Simulation summary

According to ωB97X-D3(BJ), gaseous ZrMeCl3 (name: trichloro(methyl)zirconium) has a Hirshfeld atomic charge of Zr of 0.66 e, a q$_{Hirshfeld}$(CH₃) of -0.13 e and a Hirshfeld charge on each Cl atom of -0.18 e.
According to HSE06 on r2SCAN geometries, a Ga atom (bonded to 4 O at 1.82 to 1.94 Å) in amorphous In-Ga-Zn oxide (In:Ga:Zn = 2:1:1) (defect-free, quenched sample 2) (remark: such values missed their lab check; a learned potential made the glass) has a gallium-71 quadrupolar coupling C_Q of 19.0 MHz.
At the LAK on r2SCAN geometries level, a Zn atom (with a share of the trapped electrons; neighbours O at 1.92, 1.98 and 2.07 Å; nearest metal In at 2.62 Å; 4.04 Å from the defect) at interstitial H (charge -1; as a hydroxyl; nearest metals Zn at 2.4 Å, Zn at 2.4 Å, Zn at 2.6 Å, In at 2.9 Å and In at 3.0 Å) in amorphous mixed oxide of indium, gallium and zinc in the atomic proportions 2:1:2 (remark: such values missed their lab check; a learned potential made the glass; it may ionize in a larger cell; metals trap two of the electrons, and in HSE06 such forms are almost never as stable as charge +1; includes a lasting rearrangement of the glass) shows a ⁶⁷Zn quadrupole coupling constant (C_Q) of 16.0 MHz and an asymmetry parameter of the nuclear quadrupole interaction of 0.44.
According to HSE06 on r2SCAN geometries, In2O3 (Ia-3) with W on 6.25% of the In sites (1.9×10²¹ cm⁻³) (periodic array of neutral dopants, site beside 6 O, at the undoped r2SCAN lattice, site symmetry 2, no spin-orbit coupling) (remark: not checked against measurements; another form is close in energy, and other methods may prefer it) has a Fermi energy measured from the bottom of the conduction band for rigid filling of the undoped host bands with as many electrons of 1.708 eV and a density of states at E$_{F}$ with the host bands unperturbed and E$_{F}$ shifted to give the same electron concentration of 2.3e+21 per eV per cm³.
At the RPBE on rescaled rev-vdW-DF2 geometries level, substitutional I on one Si site 4.4 Å below the Si-terminated C54-TiSi$_{2}$(111) surface (indices refer to a cell with a < b < c) (remark: the same calculation in rev-vdW-DF2 missed its lab check on pure metals; the clean surface is partly reconstructed) shows a formation energy of substitutional I on the Si site relative to HI(g) − 1/2 H$_{2}$(g) and Si(s) of 3.21 eV.
According to LAK ΔSCF on r2SCAN geometries, the metal atom (of those within 4 Å) whose 1s level changes most at interstitial H (charge +1) in amorphous In-Ga-Zn oxide (In:Ga:Zn = 2:1:3) (remark: not checked against measurements; a learned potential made the glass) has a 1σ spread of the In 3d core-level binding-energy shift over 4 sites where that atom is In of 0.49 eV.
According to ωB97X-D3(BJ), gaseous Ru(allyl)I(CO)3 (name: (allyl)tricarbonyliodoruthenium) has a minimum Ru–C distance between central atom and ligand of 1.888 Å, a longest center-to-ligand Ru–C distance of 2.233 Å, a Ru–I interatomic distance of 2.724 Å, a narrowest C–Ru–C angle of 93 degrees, a θ$_{max}$(C–Ru–C) of 100 degrees and a smallest C–Ru–I bond angle of 83 degrees.
According to ωB97M-V/C-PCM//B3LYP-D4, the aqueous oxidation of the Si-Si bond of SiH2(OH)-Si(GeH3)3 (a cluster model of SiGe) by H2O2 (3 further explicit waters, etchant at 1 mol/L, multistep oxidation) (remark: this method missed its lab check; in ωB97M-V/SMD it lies below a neighboring minimum, so is no barrier from that side) has a Gibbs free energy of the first transition state (Si-O bond formation and 2 H transfers) relative to the separated reactants at 25 °C of 87.4 kJ/mol and a free energy of the second transition state (2 hydrogen transfers) with respect to the isolated reactants at 25 °C of 91.1 kJ/mol.
At the HSE06 on r2SCAN geometries level, a Zn atom (bonded to 4 O at 1.89 to 2.06 Å) in amorphous oxide of In and Zn in the atomic ratio 1:3 (defect-free, melt-quenched sample 1) (remark: such values missed their lab check; a learned potential made the glass) shows a ⁶⁷Zn quadrupole coupling constant (C_Q) of 34.6 MHz.
According to DFT (r2SCAN), a Zn atom (bonded to 4 O; 3.96 Å from the defect) at an O vacancy holding one H (charge +1; as H on metal; the missing O was bonded to 2 In and 1 Ga; nearest metals In at 2.0 Å, Ga at 2.0 Å, In at 2.1 Å, Ga at 3.0 Å and In at 3.5 Å) in low-density non-crystalline InGaZnO$_{4}$ (mass density 5.24 g/cm³) (remark: not checked against measurements; a learned potential made the glass; without the cell's charged background, about 0.2 eV higher per unit of positive charge; with the core hole its sign may differ) has an initial-state chemical shift of the Zn 1s binding energy from its mean in the defect-free film of -0.21 eV and an initial-state chemical shift of the Zn 1s XPS binding energy from the same atom's defect-free value of -0.21 eV.
At the DFT (PBEsol) level, the band of the antisymmetric deformation of CH3 bonded to Si (6 modes per cell) at the reacting site after the step Ge-H* + SiMe3(NMe2) → Ge-SiMe3* + HNMe2 on H-terminated Ge(100)-(2×1) (one H per dimer atom) (cell covering 1.3 square nanometres) (remark: the product may have lower forms) shows a harmonic band position averaged over modes with intensities as weights of 1375 cm⁻¹.
According to optB88-vdW//PBE0-D3(BJ), the gas-phase reaction BH2OH → BHO + H2 (remark: not checked against measurements) has a Δ$_{r}$H(298 K) of 27.8 kJ/mol.
At the RPBE//rev-vdW-DF2 level, *CH$_{3}$CH(CH$_{2}$)OH → *CH$_{3}$CH(CH)OH + *H over Rh(111) (remark: not checked against measurements) shows a Δ$_{r}$E for separately adsorbed species of 0.01 eV.
According to unimolecular rate theory on PBE0-D3(BJ), gaseous RuCl2(CO)3 (10 Pa in 100 Pa of N2) (remark: the same calculation in ωB97M-V missed its lab check on main-group rates; faster routes may be missing) has a log10 of the upper limit to the total single-step unimolecular decomposition rate in s⁻¹ at 100 °C of 6.8, a log10 of the upper limit to the total single-step unimolecular decomposition rate in s⁻¹ at 200 °C of 6.9, a log10 of the upper limit to the total single-step unimolecular decomposition rate in s⁻¹ at 300 °C of 6.8 and a log10 of the upper limit to the total single-step unimolecular decomposition rate in s⁻¹ at 400 °C of 6.4.
According to DFT (PBEsol), the Ruddlesden-Popper form of Ba$_{3}$Zr$_{2}$O$_{7}$ ((001) film at +2% biaxial strain, space group Cmcm) (remark: not checked against measurements) has a lowest non-acoustic phonon frequency at the gamma point (24-atom cell, LO-TO splitting omitted) of 22 cm⁻¹ and a frequency of the hardest optical Γ mode in the 24-atom cell with no LO-TO correction of 731 cm⁻¹.
According to DD-PBE0 on HSE06 geometries, In on Hf's site in monoclinic HfO2 in P21/c (charge 0, spin 1/2, about C1 symmetry, nucleus: Hf with 7 O at 2.03 to 2.27 Å, 4.68 Å from the atom with the most spin) (remark: a lower, rearranged state exists; the isotropic part lacks core polarization) has an A$_{iso}$(¹⁷⁷Hf) of 7.66 MHz and a dipolar ¹⁷⁷Hf hyperfine coupling constant T (A∥ = a$_{iso}$ + 2T) of 0.90 MHz.
According to hybrid DFT (HSE06), oxygen vacancy in amorphous mixed In–Zn oxide, metal ratio In:Zn = 2:1 (mean across sites, E$_{F}$ at CBM, reservoir ½O$_{2}$) (remark: a learned potential made the glass; not checked against measurements) has a formation energy in charge state +2 of 2.00 eV.
According to PBE0-D3(BJ)//ωB97X-D3(BJ), the gas-phase dissociation CoCl2(SMe2) → CoCl(SMe2) + Cl (remark: not checked against measurements) has a bond dissociation energy (BDE) at 0 K of 3.70 eV.
According to a mean-field microkinetic model on r2SCAN+rVV10//rev-vdW-DF2 (worse than guessing on published processes), PtSi deposition on the Si-terminated (011) face of PtSi (indexed with b < a < c) by thermal ALD with successive exposures to Pt(CH$_{3}$)$_{2}$(CO)$_{2}$ and SiH$_{2}$I$_{2}$ (doses: 10 Pa for 2 s then 100 Pa for 10 s, with 5 s purges) (remark: this model missed its lab check; growth from the precursor alone may be false; the model has no sink for the precursor's carbon, so any that stays limits growth; saturation is unsure, as dense layers rebuild the surface; no growth of PtSi, with solid SiC favoured; that may be false, as this functional puts deposition too far uphill) has a net growth per cycle (GPC) of Pt at 100 °C of 0.00 atoms/nm² and a net growth per cycle (GPC) of Si at 100 °C of 0.00 atoms/nm².
At the a collision-limit estimate on ωB97M(2)//PBE0-D3(BJ) level, the gas-phase reaction Ru(nacnac)3 → Ru(nacnac)2 + nacnac (nacnac: N,N'-dimethyl-2,4-pentanediiminato) (remark: not checked against measurements; a ground state's spin is unsure) shows an upper-limit estimate of log10(k$_{∞}$ / s⁻¹) at T = 200 °C of -13.8, an upper-limit estimate of log10(k$_{∞}$ / s⁻¹) at T = 300 °C of -7.5 and an upper-limit estimate of log10(k$_{∞}$ / s⁻¹) at T = 400 °C of -3.0.
At the DFT (r2SCAN) level, Ta incorporated on the Ge sublattice in rutile germanium dioxide in P4$_{2}$/mnm (charge +1, atom: O with 2 Ge at 1.89 Å and 1 Ta at 1.97 Å, 2.0 Å from the defect) shows a ground-state q$_{Bader}$(O) of -1.27 e and an O Bader charge variation ΔQ with respect to the perfect lattice of 0.02 e.
At the RPBE//rev-vdW-DF2 level, the reaction CH3NCH2* → CH2NCH2* + H* on Si-terminated tetragonal WSi2(112) (remark: the surface itself rearranges) shows an activation barrier relative to the adsorbed reactant of 0.67 eV.
According to LAK, interstitial H in a stack of amorphous HfO$_{2}$ sandwiched between Ti$_{3}$AlC(001) electrodes (at interface 1, 9.2 Å from the electrode's outer plane, in amorphous HfO$_{2}$, 7.2×10¹³ per cm²) (remark: one site in one model; includes a wider rearrangement of the stack; far spins add noise; only one void was searched; not checked against measurements) has a formation energy with the electron reservoir at the electrode Fermi level and H$_{2}$ molecules as the atomic reservoir of -0.49 eV.
According to r2SCAN-D4//ωB97X-D3(BJ), the gas-phase DEA reaction SiCl$_{2}$(PH$_{3}$) + e⁻ → SiCl(PH$_{3}$)⁻ + Cl (remark: not checked against measurements; a ground state's spin is unsure) has a thermodynamic energy threshold E$_{thr}$ at 0 K of 3.21 eV.